* LaCeIr2Ga6 in Amm2, No. 38: SCAN (remark: doubtful: it includes the strain energy of another functional's geometry) enthalpy of mixing ΔH_mix from the I4mm end members CeIrGa3 and LaIrGa3 6.139 meV atom⁻¹